DFT results

We ran HSE06 on r2SCAN+rVV10 geometries on a freestanding HfO2 membrane with (101) faces and 6 cation layers, derived from the polar oIII polymorph (Pca2_1) (polar axis along c, 1×2 supercell, 1 O²⁻ transferred from the negative to the positive surface per 73 Å²) (remark: this method missed its lab check; the k-mesh can miss a band edge) and found that its ionisation energy (from the bulk band edge, polarization's positive face) is 7.74 eV and its ionisation energy (from the bulk band edge, polarization's negative face) is 7.43 eV.